GaB3N3P (space group Pmm2)
functional: PBE+D3(BJ)
remark: doubtful
hole mass (harmonic mean over directions): 0.633 m_e